Calculations on a (100)-oriented B2 Ga1 N3 surface (space group Imm2) (6.8 Å thick) with rSCAN yield a calculated band gap of 2.40 eV. Calculations on a (111)-oriented Fe3 Ge1 surface (space group Pm-3m) (10.5 Å thick) with r2SCAN yield a calculated band gap of 0.00 eV. Calculations on a (11-20)-oriented Cd1 Pb1 S2 surface (space group R-3m) (6.0 Å thick) with HSE06@PBE yield a calculated band gap of 1.14 eV. Calculations on a (11-20)-oriented Al1 Ga2 Sb3 surface (space group P3m1) (4.4 Å thick) with HSE06@PBE yield a calculated band gap of 1.65 eV. With r2SCAN, we obtain for a (11-20)-oriented C3 Ge2 Si3 Sn2 surface (space group R3m) (3.6 Å thick) a calculated band gap of 0.91 eV. With LDA, we obtain for a nanosheet of Bi1 S1 Sb1 Te2 (space group R3m) (number of layers: 1) a calculated band gap of 1.12 eV. Calculations on ordered ZnSn$_{0.5}$Ge$_{0.5}$N$_2$ (space group Pc) with HSE06@PBE yield a calculated band gap of 2.18 eV. Calculations on zinc-blende Sn$_{0.5}$Si$_{0.5}$ with WC yield a calculated band gap of 0.48 eV.